At the GGA-PBEsol level, trigonal In3NiPd [P3m1, No. 156] shows an elastic modulus C33 of 215.2 GPa and an elastic modulus C44 of 51.47 GPa. At the rev-vdW-DF2 level, tetragonal C3GePb4 [P-4m2, No. 115] (remark: doubtful) shows a DOS within ~0.4 eV of E_F of 0.203 states/eV per atom. At the GGA-PBEsol level, the V(Ge)[0] defect in trigonal GeSi [P3m1, No. 156] (36-atom cell) shows a mean outward displacement of first-shell atoms from the defect site of -0.303 Å and a largest host-atom relaxation distance of 0.320 Å. At the r²SCAN level, w-boron nitride(10-10) (4.4 Å film) shows an ionization energy of 5.93 eV. According to GFN1-xTB (tight binding), the V(Si)[0] defect (4-fold site) in cubic silicon nitride (28-atom cell) has a calculated largest energy gap near the Fermi level of 2.219 eV and a calculated occupied-unoccupied gap of 2.215 eV. Measurements on undoped Si3N4 (c (cubic), Fd-3m) find a band gap of 4.8 eV. At the r²SCAN level, orthorhombic MoW(010) [Cmmm, No. 65] (6.7 Å film) (remark: doubtful) shows a DOS within ~0.2 eV of E_F of 0.993 states/eV per atom. According to PBE+D3(BJ), rhombohedral GaInSeTe [R3m, No. 160] has an elastic modulus C13 of 12.14 GPa, an elastic modulus C33 of 34.45 GPa, an elastic modulus C44 of 11.10 GPa and a Poisson's ratio from the Hill-averaged bulk and shear moduli of 0.248. At the r2SCAN+rVV10 level, B20 nickel monosilicide(001) [P2_13, No. 198] (8.9 Å film) shows a DOS within ~0.2 eV of E_F of 0.278 states/eV per atom. At the rev-vdW-DF2 level, monoclinic BrCl5Ni3 [Cm, No. 8] shows a mean Ni–neighbor distance (6 nearest neighbors) of 2.409 Å. At the PET-OMAD-S (machine-learned potential) level, tetragonal BaBrCl [P4/nmm, No. 129] shows an enthalpy of formation of -2.48 eV per atom. According to PET-MAD-S 1.6 (machine-learned potential), the (001) face of cubic LaB12 (lanthanum dodecaboride) [Fm-3m, No. 225] (11.4 Å film) has a specific surface energy of 3.00 J/m2. According to GGA-PBEsol, monoclinic CdHgTe2 [Cm, No. 8] has a Voigt–Reuss–Hill shear modulus of 13.88 GPa, a Hill Young's modulus E_H of 37.46 GPa, a Poisson's ratio from the Hill-averaged bulk and shear moduli of 0.350, a v_L (polycrystal) of 2.957 km/s, a v_t (polycrystal) of 1.421 km/s and a Debye temperature derived from elastic moduli of 146.4 K. According to PET-OMAD-S (machine-learned potential), orthorhombic MgTe3Zn2(100) [Imm2, No. 44] (6.5 Å film) has a specific surface energy of 0.34 J/m2. According to PBE+D3(BJ), a two-dimensional crystal of monoclinic Mo4S3Te5 [Pm, No. 6] (1 layer) has an enthalpy of formation of -0.39 eV per atom. At the GGA-PBE level, rock-salt BaS [Fm-3m] shows an enthalpy of formation of -2.16 eV per atom. As measured, it has a formation enthalpy of -440 kJ/mol (NaCl type (B1), 298 K). At the r²SCAN level, a (110) film of Al (about 10 Å thick, with Cu for the outermost Al) shows a work function Φ of 4.27 eV. According to WC, the (100) face of orthorhombic CrTaO4 (chromium tantalate) [Pmn2_1, No. 31] (9.1 Å film) (remark: doubtful: it includes the strain energy of another functional's geometry) has a specific surface energy of 1.37 J/m2. According to HSE, rhombohedral MgSe2Zn(11-20) [R3m, No. 160] (10.2 Å film) has an ionization energy of 6.52 eV. According to WC, tetragonal AuCuSn(001) [I4/mmm, No. 139] (13.0 Å film) (remark: doubtful: it includes the strain energy of another functional's geometry) has a specific surface energy of 0.81 J/m2. At the DFT-LDA level, the V(Mo)[0] defect (next to 3 S and 3 Se) in trigonal Mo2SSe3 [P3m1, No. 156] (24-atom cell, from the pure elements) (remark: doubtful: it includes the strain energy of another functional's geometry) shows an energy of formation of 5.97 eV. At the RPBE level, the As(Ga)[0] defect in zinc-blende gallium arsenide (32-atom cell, As-rich) (remark: doubtful: it includes the strain energy of another functional's geometry) shows an energy of formation of 1.67 eV. According to SevenNet-l3i5 (machine-learned potential), a neutral Ta vacancy in TaWN2 [Imm2] (32-atom cell, from the pure elements) has an energy of formation of 1.71 eV. According to WC, S substituting for N in MoN [P63/mmc] (1 in 16) (remark: doubtful: it includes the strain energy of another functional's geometry) has a substitution energy E_sub of 2.23 eV. According to r²SCAN, trigonal Al3As8Ga5 [P3m1, No. 156] has a calculated largest energy gap near the Fermi level of 1.221 eV and a calculated occupied-unoccupied gap of 1.221 eV.